intermetallic BaCaSn6 (P4/mmm, no. 123), (110) facet by DFT-LDA => E_vac − EF 3.80 eV
HfZnGa2 (I4/mmm), (116) surface by GGA-PBEsol => E_vac − EF 4.18 eV
Zr5Pb2Te (Cmcm), (110) surface by r2SCAN+rVV10 => E_vac − EF 4.11 eV
cobalt tin germanide Co3Sn2Ge (P6/mmm, no. 191), (10-10) facet by r2SCAN meta-GGA => E_vac − EF 4.54 eV
ZrN (P63/mmc), (10-10) surface by r2SCAN meta-GGA => E_vac − EF 3.11 eV; vs lab value: ZrN (Fm-3m): work function 3.9 eV
intermetallic Co2Pt (Immm, no. 71), (011) facet by r2SCAN meta-GGA => E_vac − EF 4.35 eV
scandium titanium nitride Sc7Ti4N12 (P-1, no. 2), (2-21) facet by GGA-PBEsol => E_vac − EF 3.34 eV
Sn3AsTe2 (P-3m1, no. 164), (01-12) facet by r2SCAN+rVV10 => E_vac − EF 4.54 eV
bismuth indium gallium oxide BiIn2GaO5 (P-6m2, no. 187), (11-20) facet by r2SCAN meta-GGA => E_vac − EF 3.92 eV
Ta2OsAl3 (P63/mmc), (10-11) surface by GGA-PBEsol => E_vac − EF 4.39 eV
intermetallic Cu7Be6 (P4/m, no. 83), (130) facet by r2SCAN meta-GGA => E_vac − EF 4.96 eV
Li5SiSb4 (P4/m, no. 83), (121) facet by r2SCAN meta-GGA => E_vac − EF 3.93 eV
Ag6O8(SO4) (F-43m), (110) surface by r2SCAN meta-GGA => E_vac − EF 6.26 eV
tantalum platinum phosphide Ta4PtP (P4/mcc, no. 124), (221) facet by r2SCAN meta-GGA => E_vac − EF 4.23 eV
intermetallic Zr5Mo (C2/m, no. 12), (011) facet by r2SCAN meta-GGA => E_vac − EF 3.23 eV
ScAg3 (I4/mmm), (100) surface by r2SCAN meta-GGA => E_vac − EF 3.87 eV
manganese cobalt silicide MnCoSi3 (Pbcn, no. 60), (021) facet, ISPIN = 1 by r2SCAN meta-GGA => E_vac − EF 4.65 eV
silica (SiO2) (P212121, no. 19), (010) facet by r2SCAN meta-GGA => E_vac − EF 7.01 eV; vs lab value: SiO2 (phase not stated): work function 5 eV
MnFeSi2 (P21), (201) surface by r2SCAN meta-GGA => E_vac − EF 4.92 eV
intermetallic Re2OsAl2 (I4/mmm, no. 139), (103) facet by r2SCAN meta-GGA => E_vac − EF 4.70 eV
TiNb2C3 (P-3m1), (01-14) surface by r2SCAN meta-GGA => E_vac − EF 3.74 eV
rhodium gallium germanide Rh3Ga3Ge4 (Im-3m, no. 229), (110) facet by r2SCAN meta-GGA => E_vac − EF 4.37 eV
barium hafnium tantalum oxide Ba2HfTaO6 (Fm-3m, no. 225), (100) facet, same facet, different termination by r2SCAN meta-GGA => E_vac − EF 1.96 eV
Hf3O (R-3c), (0001) surface by r2SCAN meta-GGA => E_vac − EF 4.29 eV